First-principles data

PBE predicts that Os<sub>2</sub>HfMgC<sub>4</sub> in P4mm (remark: doubtful) has an average first-shell bond length around the Hf site of 2.089 Å.
r2SCAN gives WHf<sub>3</sub>Ge<sub>3</sub>Si<sub>5</sub> in P2 an average first-shell bond length around the Hf site of 2.909 Å.
PBE predicts that HfCdO<sub>3</sub> in Cm (remark: doubtful: the result may have an error that comes from the set-up or the analysis) has an average first-shell bond length around the Hf site of 2.117 Å.